Computed values

Within r2SCAN+rVV10, the (110) surface of PdGdSi3 (P2/m, #10) is found to have a specific surface energy of 1.44 J/m².

Within r2SCAN, the (010) surface of ZrTi2C (Cmmm) is found to have a specific surface energy of 1.95 J/m².

Within r2SCAN, the (111) surface of SnNiZr10Sb4 (I422, #97) (spin-restricted) is found to have a specific surface energy of 1.59 J/m².

Within r2SCAN, the (10-1) surface of Zn2GeSiN4 (P21, #4) is found to have a specific surface energy of 1.95 J/m².

Within r2SCAN+rVV10, the (14-50) surface of Mg3TeO6 (R-3, #148) is found to have a specific surface energy of 1.68 J/m².

Within r2SCAN, the (110) surface of OsW2B2 (Pnnm, #58) is found to have a specific surface energy of 2.99 J/m².

Within r2SCAN, the (011) surface of Cu2GeS3 (Imm2, #44) is found to have a specific surface energy of 0.47 J/m².

The (11-1) surface of InTeS (P21/c, #14) was studied in r2SCAN+rVV10, where its specific surface energy equals 0.34 J/m².

Within r2SCAN, the (11-20) surface of InSbTe2 (R3m, #160) is found to have a specific surface energy of 0.22 J/m².

The (201) surface of Y4BS3 (Cmmm) was studied in r2SCAN, where its specific surface energy equals 0.82 J/m².

The (20-21) surface of BiInO2 (P63/mmc) was studied in r2SCAN+rVV10, where its specific surface energy equals 1.02 J/m².

The (10-14) surface of CdAlBiTe (R3m) was studied in r2SCAN, where its specific surface energy equals 0.48 J/m².